First-principles data

Within HSE06@PBE, InAl3N4 [Pm] (+2% biaxial strain in the (001) plane) is found to have a calculated smallest valence-to-conduction band gap at the same k-point of 3.222 eV.
Within r²SCAN, O6OsSr2Zn [#12] is found to have a volume per atom of 12.4 Å^3/atom.
Within r²SCAN+D3(BJ), MoSe6W2 [#187] (at 1.5 GPa) is found to have a volume per atom of 20.4 Å^3/atom.
AlHPRb [#186] was studied in r²SCAN, where its electron effective mass equals 0.43 m0.
Within PET-OMat-S (machine-learned potential), SrMgZn2In2 [P-3m1] is found to have a heat of formation of -0.23 eV/atom.
PbTe4Zr [#36] (at 1.5 GPa) was studied in r²SCAN+rVV10 (remark: doubtful: the gap is so narrow that the bands may be crossed or inverted), where its calculated smallest valence-to-conduction band gap at the same k-point equals 0.238 eV.
Within GGA-PBEsol, CoRh [#129] is found to have a heat of formation of 0.06 eV/atom.
Ba5Bi2OS [#123] was studied in SevenNet-0+D3(BJ) (machine-learned potential), where its GH equals 13.55 GPa, its Hill Young's modulus EH equals 35.63 GPa, its elastic stiffness c11 equals 55.56 GPa, its elastic stiffness c12 equals 22.80 GPa, its elastic stiffness c13 equals 20.39 GPa and its elastic stiffness c33 equals 51.22 GPa.
KRb3Na2Ir2Br12 [Cm] was studied in HSE, where its calculated smallest valence-to-conduction band gap at the same k-point equals 3.128 eV.
BeCdHgS3 [#156] was studied in MACE-MPA-0 (machine-learned potential), where its heat of formation equals -0.48 eV/atom.
AlCY [#63] was studied in GGA-PBEsol, where its heat of formation equals -0.45 eV/atom.
KLiAuAs [R3m] was studied in GGA-PBEsol, where its heat of formation equals -0.48 eV/atom.
Au3Cd4 [I4/mmm] was studied in MS-B86bl, where its electronic DOS in a window of about ±0.2 eV centered on the Fermi energy equals 0.307 states/eV per atom.
Al3Ba2In5 [#115] (at 0.5 GPa) was studied in GGA-PBEsol (remark: doubtful), where its electronic DOS in a window of about ±0.2 eV centered on the Fermi energy equals 0.274 states/eV per atom.
ErOs2 [#227] was studied in GGA-PBEsol, where its volume per atom equals 17.3 Å^3/atom.
LiCN [Pnma] (+3.6% shear strain between [001] and [010]) was studied in PET-MAD-S 1.6 (machine-learned potential), where its E_strain equals 0.146 meV atom⁻¹ and its shear component of the stress tensor equals 0.070 GPa.
Al2B2CrNb3 [#156] was studied in GGA-PBEsol, where its elastic stiffness c33 equals 254.8 GPa, its elastic stiffness c44 equals 139.2 GPa, its ν_VRH equals 0.234, its longitudinal wave velocity of the polycrystalline aggregate equals 7.190 km s⁻¹, its transverse elastic wave velocity in the polycrystal equals 4.240 km s⁻¹ and its elastic Debye temperature θD equals 578.8 K.
Within rVV10, C10H12N2 [#2] is found to have a heat of formation of -0.14 eV/atom.
Within r²SCAN, Al8Au2PdY4Zn [#8] (-1.5% uniaxial strain along [001]) is found to have an electronic DOS in a window of about ±0.4 eV centered on the Fermi energy of 0.331 states/eV per atom, an E_strain of 2.160 meV atom⁻¹ and a uniaxial stress σ (positive in tension) of -2.468 GPa.
TiMoSiC3 [P3m1] was studied in r²SCAN, where its heat of formation equals -0.03 eV/atom.
Se2Sr2Te [#139] was studied in RPA@r²SCAN, where its heat of formation equals -1.74 eV/atom.
Ba3O6Ta [#12] was studied in GGA-PBEsol, where its volume per atom equals 17.0 Å^3/atom.
Within rSCAN, Au2InPd [#156] (-2.25% uniaxial strain along [11-20]) is found to have an electronic DOS in a window of about ±0.2 eV centered on the Fermi energy of 0.344 states/eV per atom and an average electron speed at the Fermi level of 7.842 10⁵ m/s.
Sr2ScO3F [P4/nmm] was studied in SevenNet-l3i5 (machine-learned potential), where its heat of formation equals -3.29 eV/atom.